crystal & space group & case & theory & remark & result \\
\hline
TiPdP & Pnma, orthorhombic & (001) surface plane, film thickness 14.6 Å & HSE12s & - & calculated band gap 0.00 eV \\
NbPdSi & Pnma, orthorhombic & (110) surface plane, film thickness 9.7 Å & r2SCAN+rVV10 & doubtful: it includes the strain energy of another functional's geometry & surface energy σ 2.64 J/m^2 \\